Simulation summary

| compound | space group | functional | result |
|---|---|---|---|
| selenium monosulfide | P1 | r²SCAN+rVV10 | atomic volume 25.7 A^3/atom |
| C16H8F6 | C2/c | r²SCAN with spin–orbit coupling | valence-band spin splitting 0.00 meV; k-linear spin-splitting coefficient of the valence band 0.00 eV Å; conduction-band spin splitting Δ_c 0.00 meV; spin-splitting coefficient α for conduction electrons 0.00 eV Å |
| Cs2Rb2BeAs2 | R-3m | r²SCAN+rVV10 shifted to the HSE06 gap | n_⊥c (λ = 589 nm) 2.47; n_c(589 nm) 2.99 |
| ZnNiTe | R3m | r²SCAN+rVV10 | optical dielectric constant (real part, 633 nm) 0.22; imaginary part of the dielectric function at 633 nm 14 |
| RbCdSbI6 | P312 | r²SCAN+rVV10 | hull distance 52 meV/atom; atomisation energy per atom 2.27 eV per atom; crystal density 4.47 g/cm^3; formation energy with SOC -0.730 eV per atom |
| Ti2GeC MAX phase | P63/mmc | DFT-r2SCAN | unscreened Drude plasma energy 4.68 eV; minimum unscreened plasma energy over polarizations 4.04 eV; energy of the lowest-lying plasmon 17.70 eV; total solar absorptance of an opaque surface 47 %; luminous transmittance of a 10 nm thick film 24 %; spectral width of the indefinite-permittivity range 0.00 eV |
| CaAgAu2 | Pmmn | DFT-r2SCAN | 450 nm reflectance 69 %; 550 nm reflectance 77 %; 633 nm reflectance 78 %; 650 nm reflectance 79 % |
| Rb2NaPaS4 | P2/m | r²SCAN+rVV10 | splitting of the top two valence bands 0.18 eV |
| SrPt2Zn2 | I4/mmm | DFT-r2SCAN | occupation n_5d per Pt atom 9.4; occupied Pt 5d band center relative to the Fermi level -3.06 eV; occupation n_3d per Zn atom 10; occupied Zn 3d band center relative to the Fermi level -7.25 eV |
| Cu8SnS8 | P-4m2 | DFT-r2SCAN | dip position in the reflection spectrum 620 nm; reflectance at the local minimum of the reflection spectrum 11 % |
| Ba3Pt8Ag | R3m | DFT-r2SCAN | formation enthalpy -0.67 eV per atom |
| CaPd2Bi | Pmmn | DFT-r2SCAN | maximum ρλ over the transport axes 27.5 ×10⁻¹⁶ Ω m² |